[r2SCAN] K5In3F14 (P4/mnc): formation enthalpy = -3.0 eV/atom
[r2SCAN] Pd3Bi2 (Ibam): formation enthalpy = -0.3 eV/atom
[r2SCAN] Zn2In (Fd-3m): formation enthalpy = 0.1 eV/atom
[r2SCAN] NbV4Mo3 (Pmmm): formation enthalpy = -0.1 eV/atom
[r2SCAN] KNb5O13 (Pbcm): formation enthalpy = -2.9 eV/atom
[r2SCAN+U] CaFe2(HPO4)(PO4)2 (P21/c): formation enthalpy = -2.4 eV/atom
[r2SCAN] Ra2BiCmO6 (C2/m): formation enthalpy = -2.5 eV/atom
[r2SCAN+rVV10] BiSb (R-3m): formation enthalpy = 0.0 eV/atom
[r2SCAN] CaAg2Sn2 (I4/mmm): formation enthalpy = -0.3 eV/atom
[r2SCAN] Ni5Pt4Cu (C2/m): formation enthalpy = -0.1 eV/atom
[r2SCAN+U] Ca2MgPuO6 (P21/c): formation enthalpy = -3.0 eV/atom
[r2SCAN] Cs2RbMg3H9 (R-3m): formation enthalpy = -0.3 eV/atom
[r2SCAN] Y2Zr3Ir2 (C2/m): formation enthalpy = -0.6 eV/atom
[r2SCAN] LaEuGa3O7 (Cmm2): formation enthalpy = -2.7 eV/atom
[r2SCAN] CsRbRhF6 (P3m1): formation enthalpy = -2.5 eV/atom
[r2SCAN+U] SrNi2F8 (C2): formation enthalpy = -2.5 eV/atom